tantalum-containing Σ = 7 (321)[-111] symmetrical tilt boundary in face-centred cubic Rh, solute coverage 1.23 atoms/nm² | RPBE (remark: the same calculation in r2SCAN missed its lab check) | segregation energy at the most stable site, relative to the most stable site in bulk Rh (negative = bound) -0.05 eV
bare Al(111), reaction CoCp2 → Co(C5H5)* + C5H5* (dissociative adsorption), 1.10 nm² cell | r²SCAN+rVV10 (remark: the saddle covers only a later part of the step) | ΔE_ZPE of the intrinsic activation barrier (adsorbed state → TS) -0.09 eV | zero-point energy correction to the transition-state energy relative to the separated reactants -0.08 eV
Si(100)-(2×1) with one OH and one H coadsorbed on each dimer in a non-alternating arrangement along the row, S atom (in a molecule with no bond to the surface; bonded to 3 O and C; accepting an H bond from O) of intact adsorbed MeSO3H, adsorption density 0.85 nm⁻² | r²SCAN on r²SCAN+rVV10 geometries (remark: the surface is metastable, as it has a lower form; at best metastable, as a reacted form is lower) | ground-state Bader charge of S 3.19 e | Bader charge on S in the core-hole state, including the charge of the hole 2.32 e | Bader electrons gained by the adsorbate upon core-hole creation (overestimates the charge transfer) 0.12
polar orthorhombic (Pca21) ZrO2 with S on 1.56% of the anion sites, no applied stress or strain, modeled with a Zr32O63S cell | HSE06 (remark: not checked against measurements) | lattice constant a 5.285 Å | b 5.076 Å | c-axis lattice parameter 5.091 Å